Calculated properties

According to PBEsol on HSE06 geometries, La_Al–Y_Al in α-Al₂O₃ (R3̄c) (charge +1, spin 1/2, about C1 symmetry) has a spin population summed over all Al atoms of 0.00 electrons, a spin population summed over all La atoms of 0.04 electrons, a spin population summed over all O atoms of 0.96 electrons and a spin population summed over all Y atoms of 0.00 electrons. At the DD-PBE0 on HSE06 geometries level, a Se_N center in AlN (charge 0, spin 1/2, about Cs symmetry) shows a spin population summed over all Al atoms of 0.64 electrons, a spin population summed over all N atoms of 0.36 electrons and a spin population summed over all Se atoms of 0.00 electrons.